First-principles data

CdAl2 in Immm was studied in RPBE (remark: doubtful: it relaxed to a cell whose proportions differ from the given one's by over 8%), where its density of states within about 0.2 eV of the Fermi level equals 0.404 states/eV per atom, its mean Fermi velocity equals 11.92 10⁵ m/s, its shear modulus (Hill average) equals 15.28 GPa, its Young's modulus (Hill average) equals 41.95 GPa, its Poisson's ratio (Hill average) equals 0.373 and its longitudinal speed of sound in a polycrystal equals 4.012 km/s.
Ca2Y2CAs2 in P-6m2 was studied in DFT-LDA (remark: doubtful), where its density of states within about 0.2 eV of the Fermi level equals 0.108 states/eV per atom.
Within r²SCAN+rVV10, Ta₂PdS₄Se₂ in Cm, #8 is found to have a density of states within about 0.2 eV of the Fermi level of 0.143 states/eV per atom.
Within WC, a (100) thin film of MoTaGe₂Si₂ (~8 Å thick, indexed on the ordered crystal's axes, outermost Ge replaced by C) is found to have a density of states within about 0.2 eV of the Fermi level of 0.520 states/eV per atom.